First-principles data

According to r2SCAN, a V(Sc)^0 center (site 2 of 2) in hexagonal SnSc4C2Se (space group No. 187) (supercell size: 32 atoms) has a density of states within about 0.4 eV of the Fermi energy of 0.261 states/eV per atom. At the r2SCAN level, a V(O)^0 center in rhombohedral TiLaO3 (space group No. 167) (supercell size: 30 atoms) shows a density of states within about 0.4 eV of the Fermi energy of 0.474 states/eV per atom. At the r2SCAN level, a B(i)^0 center in tetragonal Pt9CrSc2 (space group No. 123) (supercell size: 24 atoms) shows a density of states within about 0.4 eV of the Fermi energy of 0.658 states/eV per atom, a spin polarization around the Fermi energy of 32.87 %, a total spin magnetic moment of the cell of 6.239 Bohr magnetons and a largest local spin magnetic moment μ_spin of 3.461 Bohr magnetons. At the LDA level, an Al(Co) center (next to 8 Co, 2 Nb and 2 W) in orthorhombic Co9WNbTi (space group No. 38) (1 of 18 replaced) shows a density of states within about 0.4 eV of the Fermi energy of 0.962 states/eV per atom. According to r2SCAN, a V(Ti)^0 center in cubic Ti3TaSr4O12 (space group No. 229) (supercell size: 40 atoms) has a density of states within about 0.4 eV of the Fermi energy of 0.404 states/eV per atom. At the MS-PBEl level, L12 Pd3Ti shows a density of states within about 0.4 eV of the Fermi energy of 0.670 states/eV per atom. At the r2SCAN level, a V(Y)^0 center (next to 12 Co and 4 Y) in rhombohedral Co8Y3Mg (space group No. 160) (supercell size: 36 atoms) shows a density of states within about 0.4 eV of the Fermi energy of 0.764 states/eV per atom, a spin polarization around the Fermi energy of -53.72 %, a total spin magnetic moment of the cell of 31.69 Bohr magnetons and a largest local spin magnetic moment μ_spin of 1.849 Bohr magnetons. According to HSE06, rhombohedral Hf5Sc3P8 (space group No. 166) has a density of states within about 0.4 eV of the Fermi energy of 0.293 states/eV per atom, a polycrystalline shear modulus in the Voigt-Reuss-Hill approximation of 85.42 GPa, a Hill Young's modulus EH of 211.4 GPa, an elastic stiffness constant C11 of 242.5 GPa, an elastic stiffness constant C12 of 66.00 GPa and an elastic stiffness constant C13 of 94.11 GPa. At the PBEsol level, a Sb(Al) center in theta-CuAl2 (with 6.25% antimony) shows a density of states within about 0.4 eV of the Fermi energy of 0.302 states/eV per atom. At the SCAN level, a Hf(Ta) center in trigonal MoNbTaP3 (space group No. 156) (1 of 4 replaced) shows a density of states within about 0.4 eV of the Fermi energy of 0.329 states/eV per atom. At the PBEsol level, a Sn(Mg) center (site 2 of 3) in hexagonal InMg7 (space group No. 187) (with 2.38% tin) shows a density of states within about 0.4 eV of the Fermi energy of 0.424 states/eV per atom. According to r2SCAN, a V(Al)^0 center (next to 4 Pt) in tetragonal Al3CuPt2 (space group No. 115) (supercell size: 24 atoms) has a density of states within about 0.4 eV of the Fermi energy of 0.376 states/eV per atom. According to HISS, W substituting for Hf (4-fold site) in Hf3NbCN2 (space group I4mm) (1 in 15) has a density of states within about 0.4 eV of the Fermi energy of 0.301 states/eV per atom. According to PBEsol, a neutral C interstitial in YMnCrSi2 (space group I-4m2) (25-atom cell) has a density of states within about 0.4 eV of the Fermi energy of 0.800 states/eV per atom, a spin polarization around the Fermi energy of 4.26 %, a total spin magnetic moment of the cell of 4.606 Bohr magnetons and a largest local spin magnetic moment μ_spin of 2.011 Bohr magnetons. At the HSE06 level, a W(Nb) center (site 5 of 7) in trigonal Nb7HfC6Si2 (space group No. 156) (with 14.3% tungsten) shows a density of states within about 0.4 eV of the Fermi energy of 0.289 states/eV per atom. At the HSE12s level, a N(i)^0 center in cubic Pd7Fe (space group No. 225) (supercell size: 32 atoms) shows a density of states within about 0.4 eV of the Fermi energy of 0.501 states/eV per atom, a spin polarization around the Fermi energy of -51.36 %, a total spin magnetic moment of the cell of 22.64 Bohr magnetons and a largest local spin magnetic moment μ_spin of 4.058 Bohr magnetons. According to HSE06, a neutral Al vacancy in Fe3Al2Si (space group P63/mmc) (36-atom cell) has a density of states within about 0.4 eV of the Fermi energy of 0.292 states/eV per atom, a spin polarization around the Fermi energy of -20.61 %, a total spin magnetic moment of the cell of 39.66 Bohr magnetons and a largest local spin magnetic moment μ_spin of 2.555 Bohr magnetons. According to OFR2, rhombohedral SnGaRu2Sc4 (space group No. 166) has a density of states within about 0.4 eV of the Fermi energy of 0.511 states/eV per atom. At the MS-B86bl level, Ag substituting for Zn in CaCu2Zn2 (space group I4/mmm) (1 in 10) shows a density of states within about 0.4 eV of the Fermi energy of 0.416 states/eV per atom. At the r2SCAN level, an Y(Ca) center in trigonal Pd9Ca2Sb4 (space group No. 164) (with 16.7% yttrium) shows a density of states within about 0.4 eV of the Fermi energy of 0.453 states/eV per atom. According to HSE06, a neutral Sr interstitial in Sr3RhN3 (space group P63/m) (28-atom cell) has a density of states within about 0.4 eV of the Fermi energy of 0.240 states/eV per atom. At the PBEsol level, an In(Ge) center (next to 1 Ge and 3 Si) in trigonal SnGeSi4 (space group No. 156) (1 of 6 replaced) shows a density of states within about 0.4 eV of the Fermi energy of 0.106 states/eV per atom. At the HSE06 level, L12 Pt3Ti (space group No. 221) shows a density of states within about 0.4 eV of the Fermi energy of 0.328 states/eV per atom. At the GFN1-xTB (tight binding) level, NbMo3S4Se4 (space group Pmm2) (remark: doubtful: it relaxed to a cell whose proportions differ from the given one's by over 8%) shows a density of states within about 0.4 eV of the Fermi energy of 0.394 states/eV per atom.